{"compound": "orthorhombic Fe3Ir2PdNi6 intermetallic", "space_group": "No. 25", "system": "on the lattice of Fe3Co2PdNi6", "method": "HSE12s", "remark": "doubtful: it relaxed to a cell whose proportions differ from the given one's by over 8%", "density of states N(E) averaged over approximately E_F ± 0.4 eV [states/eV per atom]": 0.344, "spin polarisation near the Fermi level [%]": -33.97, "largest local magnetic moment (spin contribution) [μ_B]": 3.798}
{"compound": "orthorhombic La2Lu2SiGeO", "space_group": "No. 63", "method": "DFT (r2SCAN)", "density of states N(E) averaged over approximately E_F ± 0.4 eV [states/eV per atom]": 0.686, "E − E(I4mm ordering) [meV/atom]": 0.622}
{"compound": "YbRuO3", "space_group": "Pnma", "method": "r2SCAN+rVV10", "density of states N(E) averaged over approximately E_F ± 0.4 eV [states/eV per atom]": 0.593, "spin polarisation near the Fermi level [%]": -93.12, "largest local magnetic moment (spin contribution) [μ_B]": 0.783}
{"compound": "rhombohedral MoWB4 (molybdenum tungsten boride)", "space_group": "No. 160", "method": "DFT (r2SCAN)", "density of states N(E) averaged over approximately E_F ± 0.4 eV [states/eV per atom]": 0.277, "ΔE relative to the R-3m ordered structure (14% unlike pairs) [meV/atom]": -0.419}
{"compound": "trigonal W2Mo2CrN5 (tungsten molybdenum chromium nitride)", "space_group": "No. 156", "system": "at 10 GPa", "method": "MGGAC", "density of states N(E) averaged over approximately E_F ± 0.4 eV [states/eV per atom]": 0.659}
{"compound": "Sr2Y4Au4ZnAgIn6", "space_group": "Imm2", "system": "on the lattice of Ca2Y4Au4ZnAgIn6", "method": "hybrid DFT (HSE06)", "density of states N(E) averaged over approximately E_F ± 0.4 eV [states/eV per atom]": 0.285}
{"compound": "trigonal HfZr3STe7", "space_group": "No. 156", "system": "+1.6% biaxial strain in the (0001) plane", "method": "optB88-vdW", "density of states N(E) averaged over approximately E_F ± 0.4 eV [states/eV per atom]": 0.315}
{"compound": "Ba5Al6", "space_group": "P-6m2", "method": "TPSS", "density of states N(E) averaged over approximately E_F ± 0.4 eV [states/eV per atom]": 0.656}
{"compound": "monoclinic Ta3W6Mo2 intermetallic", "space_group": "No. 12", "method": "TM", "density of states N(E) averaged over approximately E_F ± 0.4 eV [states/eV per atom]": 0.442}
{"compound": "Cr3Mo3Si2", "space_group": "R-3", "system": "at 7.5 GPa", "method": "OFR2", "density of states N(E) averaged over approximately E_F ± 0.4 eV [states/eV per atom]": 0.590}
{"compound": "trigonal TiSn2NbSe8 (titanium tin niobium selenide)", "space_group": "No. 156", "system": "-2% biaxial strain in the (0001) plane", "method": "rVV10", "density of states N(E) averaged over approximately E_F ± 0.4 eV [states/eV per atom]": 0.370, "strain energy per atom [meV/atom]": 7.598, "mean in-plane stress (negative in compression) [GPa]": -2.553}
{"compound": "monoclinic CaFeNiSi2 (calcium iron nickel silicide)", "space_group": "No. 5", "method": "DFT (LDA)", "density of states N(E) averaged over approximately E_F ± 0.4 eV [states/eV per atom]": 0.619}
{"compound": "tetragonal Cr4ZnGa intermetallic", "space_group": "No. 129", "method": "DFT (r2SCAN)", "remark": "not the ground state; doubtful: the cells may be in different spin or electronic states, so their differences needn't come from the stated change", "density of states N(E) averaged over approximately E_F ± 0.4 eV [states/eV per atom]": 0.440, "VRH shear modulus G [GPa]": 98.71, "modulus of elasticity (Hill average) [GPa]": 239.6, "elastic modulus C11 [GPa]": 258.8, "elastic modulus C12 [GPa]": 98.29, "elastic modulus C13 [GPa]": 87.28}
{"compound": "GeAs2S2Te2", "space_group": "Pmm2", "system": "at 0.5 GPa", "method": "rev-vdW-DF2", "remark": "doubtful", "density of states N(E) averaged over approximately E_F ± 0.4 eV [states/eV per atom]": 0.339}
{"compound": "tetragonal CdPd5Zn2 intermetallic", "space_group": "No. 123", "method": "DFT (r2SCAN)", "density of states N(E) averaged over approximately E_F ± 0.4 eV [states/eV per atom]": 0.366, "E − E(I4/mmm ordering) [meV/atom]": -25.43}
{"compound": "Ag2CuAu9", "space_group": "C2/m", "system": "+1.5% biaxial strain in the (100) plane, other dimensions held", "method": "DFT (PBEsol)", "density of states N(E) averaged over approximately E_F ± 0.4 eV [states/eV per atom]": 0.275, "strain energy per atom [meV/atom]": 7.778, "mean in-plane stress (negative in compression) [GPa]": 4.800}